First-principles data

LaHfPd2 in R-3m; r²SCAN; unscreened free-carrier plasma energy ħω_p: 3.86 eV; minimum principal-axis bare plasma energy ħω_p,min: 2.87 eV; position of the lowest plasmon resonance: 11.66 eV; −Re(ε)/Im(ε) at a wavelength of 633 nm: 0.24; solar absorptance of an opaque sample: 44 %; visible light transmittance of a 10 nm film: 32 %
WAl$_{5}$ in R-3c; r²SCAN; unscreened free-carrier plasma energy ħω_p: 4.07 eV; position of the lowest plasmon resonance: 18.28 eV; solar absorptance of an opaque sample: 45 %; visible light transmittance of a 10 nm film: 17 %; spectral width of the indefinite-permittivity range: 0.00 eV; average interband dielectric loss factor ε″ over the 800–2500 nm band: 21